Calculated properties

pyrite-type GeN$_{2}$, carbon on the nitrogen site, 1/16 substitution
functional: DFT-LDA
remark: doubtful: it includes the strain energy of another functional's geometry
substitutional energy: 2.24 eV